Computed values

Crystal  Space group  Case  Method  Remark  Result
4H-SiC  -  As_Si–C_i center, in its lowest form at each charge  HSE  the spin is unsure; the pair may not be bound; its two charges lie on unlike sites or axes; not checked against measurements  ε(+1/0) − E_VBM at ΔV/V = -1.5% (hydrostatic) 1.659 eV; ε(+1/0) − E_VBM at ΔV/V = +1.5% (hydrostatic) 1.717 eV; Fermi level above EV at which the stable charge state changes between +1 and 0, with -2% biaxial strain in the (001) plane 1.703 eV; Fermi level above EV at which the stable charge state changes between +1 and 0, with +2% biaxial strain in the (001) plane 1.472 eV; (+1/0) charge transition level above the VBM at -1% strain under uniaxial stress along [100], most favorable defect orientation 1.593 eV; (+1/0) charge transition level above the VBM at +1% strain under uniaxial stress along [100], most favorable defect orientation 1.601 eV
α-Al2O3  -  Ca_Al–N_O center, in its lowest form at each charge  HSE  the pair may not be bound; the supercell may bias an open shell's anisotropy; not checked against measurements  ε(-1/-2) − E_VBM at ΔV/V = -1.5% (hydrostatic) 4.215 eV; ε(-1/-2) − E_VBM at ΔV/V = +1.5% (hydrostatic) 4.116 eV; Fermi level above EV at which the stable charge state changes between -1 and -2, with -2% biaxial strain in the (001) plane 4.246 eV; Fermi level above EV at which the stable charge state changes between -1 and -2, with +2% biaxial strain in the (001) plane 3.882 eV; (-1/-2) charge transition level above the VBM at -1% strain under uniaxial stress along [100], most favorable defect orientation 4.174 eV; (-1/-2) charge transition level above the VBM at +1% strain under uniaxial stress along [100], most favorable defect orientation 4.111 eV
tetragonal GeO2  -  point defect Pt_Ge, in its lowest form at each charge  HSE  the supercell may bias an open shell's anisotropy; not checked against measurements  ε(+1/0) − E_VBM at ΔV/V = -1.5% (hydrostatic) 0.488 eV; ε(+1/0) − E_VBM at ΔV/V = +1.5% (hydrostatic) 0.475 eV; Fermi level above EV at which the stable charge state changes between +1 and 0, with -2% biaxial strain in the (001) plane 0.539 eV; ε(+1/0) − E_VBM under [100] uniaxial stress at -1% strain 0.491 eV; ε(+1/0) − E_VBM under [100] uniaxial stress at +1% strain 0.482 eV
β-Si3N4  -  Hf_Si–Hf_Si center, in its lowest form at each charge  HSE  the supercell may bias an open shell's anisotropy; not checked against measurements  ε(-1/-2) − E_VBM at ΔV/V = -1.5% (hydrostatic) 4.756 eV; Fermi level above EV at which the stable charge state changes between -1 and -2, with -2% biaxial strain in the (001) plane 4.765 eV; (-1/-2) charge transition level above the VBM at -1% strain under uniaxial stress along [100], most favorable defect orientation 4.772 eV; (-1/-2) charge transition level above the VBM at +1% strain under uniaxial stress along [100], most favorable defect orientation 4.782 eV
c-In2O3  -  Ga_In–N_O center, in its lowest form at each charge  HSE  the supercell may bias an open shell's anisotropy; its two charges lie on unlike sites or axes; not checked against measurements  ε(+1/0) − E_VBM at ΔV/V = -1.5% (hydrostatic) 1.923 eV; ε(+1/0) − E_VBM at ΔV/V = +1.5% (hydrostatic) 1.973 eV; defect level (+1/0) above Ev with -2% biaxial strain in the (001) plane, in the energetically preferred orientation 2.028 eV; defect level (+1/0) above Ev with +2% biaxial strain in the (001) plane, in the energetically preferred orientation 2.030 eV; (+1/0) charge transition level above the VBM at -1% strain under uniaxial stress along [110], most favorable defect orientation 2.005 eV; (+1/0) charge transition level above the VBM at +1% strain under uniaxial stress along [110], most favorable defect orientation 2.007 eV
monoclinic ZrO2  P21/c  Ge on Zr's site next to Ti on Zr's site, in its lowest form at each charge  HSE  the pair may not be bound; the supercell may bias an open shell's anisotropy; its two charges lie on unlike sites or axes; not checked against measurements  ε(-2/-3) − E_VBM at ΔV/V = -1.5% (hydrostatic) 4.216 eV; ε(-2/-3) − E_VBM at ΔV/V = +1.5% (hydrostatic) 4.058 eV; Fermi level above EV at which the stable charge state changes between -2 and -3, with -2% biaxial strain in the (001) plane 4.410 eV; Fermi level above EV at which the stable charge state changes between -2 and -3, with +2% biaxial strain in the (001) plane 3.952 eV; ε(-2/-3) − E_VBM under [100] uniaxial stress at -1% strain 4.186 eV; ε(-2/-3) − E_VBM under [100] uniaxial stress at +1% strain 4.066 eV
Si  -  Ag_Si–H_i center, in its lowest form at each charge  HSE  the spin is unsure  ε(+1/0) − E_VBM at ΔV/V = -1.5% (hydrostatic) 0.269 eV; ε(+1/0) − E_VBM at ΔV/V = +1.5% (hydrostatic) 0.184 eV; (+1/0) charge transition level above the VBM at -1% strain under uniaxial stress along [110], most favorable defect orientation 0.236 eV; (+1/0) charge transition level above the VBM at +1% strain under uniaxial stress along [110], most favorable defect orientation 0.237 eV
monoclinic HfO2  P21/c, #14  Sn_Hf–Ta_Hf center, in its lowest form at each charge  HSE  its two charges lie on unlike sites or axes; not checked against measurements  ε(+1/-1) − E_VBM at ΔV/V = -1.5% (hydrostatic) 4.424 eV; ε(+1/-1) − E_VBM at ΔV/V = +1.5% (hydrostatic) 4.163 eV; Fermi level above EV at which the stable charge state changes between +1 and -1, with -2% biaxial strain in the (001) plane 4.523 eV; Fermi level above EV at which the stable charge state changes between +1 and -1, with +2% biaxial strain in the (001) plane 4.014 eV; ε(+1/-1) − E_VBM under [100] uniaxial stress at -1% strain 4.357 eV; ε(+1/-1) − E_VBM under [100] uniaxial stress at +1% strain 4.211 eV
ordered Hf0.5Zr0.5O2  Pc, #7  Al_Zr–Ta_Hf center, an ordered alloy, in its lowest form at each charge  HSE  the supercell may bias an open shell's anisotropy; its two charges lie on unlike sites or axes; not checked against measurements  ε(0/-1) − E_VBM at ΔV/V = -1.5% (hydrostatic) 4.964 eV; ε(0/-1) − E_VBM at ΔV/V = +1.5% (hydrostatic) 4.924 eV; Fermi level above EV at which the stable charge state changes between 0 and -1, with -2% biaxial strain in the (001) plane 4.924 eV; ε(0/-1) − E_VBM under [100] uniaxial stress at -1% strain 4.876 eV; ε(0/-1) − E_VBM under [100] uniaxial stress at +1% strain 5.006 eV
MgO  -  Ga_Mg–H_i center, in its lowest form at each charge  HSE  not checked against measurements  ε(0/-2) − E_VBM at ΔV/V = -1.5% (hydrostatic) 6.353 eV; ε(0/-2) − E_VBM at ΔV/V = +1.5% (hydrostatic) 6.129 eV; defect level (0/-2) above Ev with -2% biaxial strain in the (001) plane, in the energetically preferred orientation 6.418 eV; (0/-2) charge transition level above the VBM at -1% strain under uniaxial stress along [110], most favorable defect orientation 6.265 eV; (0/-2) charge transition level above the VBM at +1% strain under uniaxial stress along [110], most favorable defect orientation 6.157 eV
GaN  -  Cd_Ga–Fe_Ga center, in its lowest form at each charge  HSE  its two charges lie on unlike sites or axes; not checked against measurements  ε(0/-1) − E_VBM at ΔV/V = -1.5% (hydrostatic) 0.828 eV; ε(0/-1) − E_VBM at ΔV/V = +1.5% (hydrostatic) 0.779 eV; Fermi level above EV at which the stable charge state changes between 0 and -1, with -2% biaxial strain in the (001) plane 0.880 eV; Fermi level above EV at which the stable charge state changes between 0 and -1, with +2% biaxial strain in the (001) plane 0.602 eV; (0/-1) charge transition level above the VBM at -1% strain under uniaxial stress along [100], most favorable defect orientation 0.815 eV; (0/-1) charge transition level above the VBM at +1% strain under uniaxial stress along [100], most favorable defect orientation 0.775 eV
GaP  -  N_P–Si_Ga center, in its lowest form at each charge  HSE  the pair may not be bound; not checked against measurements  ε(+1/0) − E_VBM at ΔV/V = -1.5% (hydrostatic) 1.761 eV; ε(+1/0) − E_VBM at ΔV/V = +1.5% (hydrostatic) 1.736 eV; defect level (+1/0) above Ev with -2% biaxial strain in the (001) plane, in the energetically preferred orientation 1.653 eV; defect level (+1/0) above Ev with +2% biaxial strain in the (001) plane, in the energetically preferred orientation 1.569 eV; (+1/0) charge transition level above the VBM at -1% strain under uniaxial stress along [110], most favorable defect orientation 1.694 eV
ZnO  -  point defect Te_O, in its lowest form at each charge  HSE  not checked against measurements  ε(+1/0) − E_VBM at ΔV/V = -1.5% (hydrostatic) 0.867 eV; ε(+1/0) − E_VBM at ΔV/V = +1.5% (hydrostatic) 0.887 eV; Fermi level above EV at which the stable charge state changes between +1 and 0, with -2% biaxial strain in the (001) plane 0.860 eV; Fermi level above EV at which the stable charge state changes between +1 and 0, with +2% biaxial strain in the (001) plane 1.036 eV; ε(+1/0) − E_VBM under [100] uniaxial stress at -1% strain 0.839 eV; ε(+1/0) − E_VBM under [100] uniaxial stress at +1% strain 0.886 eV
wurtzite BeO  P63mc, #186  B_Be–H_i center, in its lowest form at each charge  HSE  the pair may not be bound; not checked against measurements  ε(+2/0) − E_VBM at ΔV/V = -1.5% (hydrostatic) 4.523 eV; ε(+2/0) − E_VBM at ΔV/V = +1.5% (hydrostatic) 4.506 eV; Fermi level above EV at which the stable charge state changes between +2 and 0, with -2% biaxial strain in the (001) plane 4.546 eV; Fermi level above EV at which the stable charge state changes between +2 and 0, with +2% biaxial strain in the (001) plane 4.366 eV; (+2/0) charge transition level above the VBM at -1% strain under uniaxial stress along [100], most favorable defect orientation 4.506 eV; (+2/0) charge transition level above the VBM at +1% strain under uniaxial stress along [100], most favorable defect orientation 4.474 eV
AlN  -  C_N–Y_Al center, in its lowest form at each charge  HSE  the pair may not be bound; not checked against measurements  ε(0/-1) − E_VBM at ΔV/V = -1.5% (hydrostatic) 2.475 eV; ε(0/-1) − E_VBM at ΔV/V = +1.5% (hydrostatic) 2.446 eV; Fermi level above EV at which the stable charge state changes between 0 and -1, with -2% biaxial strain in the (001) plane 2.737 eV; Fermi level above EV at which the stable charge state changes between 0 and -1, with +2% biaxial strain in the (001) plane 2.201 eV; (0/-1) charge transition level above the VBM at -1% strain under uniaxial stress along [100], most favorable defect orientation 2.512 eV; (0/-1) charge transition level above the VBM at +1% strain under uniaxial stress along [100], most favorable defect orientation 2.412 eV
alpha-quartz SiO2  -  C_Si–N_O center, in its lowest form at each charge  HSE  the supercell may bias an open shell's anisotropy; not checked against measurements  ε(0/-1) − E_VBM at ΔV/V = -1.5% (hydrostatic) 3.938 eV; ε(0/-1) − E_VBM at ΔV/V = +1.5% (hydrostatic) 3.897 eV; Fermi level above EV at which the stable charge state changes between 0 and -1, with -2% biaxial strain in the (001) plane 3.958 eV; Fermi level above EV at which the stable charge state changes between 0 and -1, with +2% biaxial strain in the (001) plane 3.845 eV; (0/-1) charge transition level above the VBM at -1% strain under uniaxial stress along [100], most favorable defect orientation 3.942 eV; (0/-1) charge transition level above the VBM at +1% strain under uniaxial stress along [100], most favorable defect orientation 3.905 eV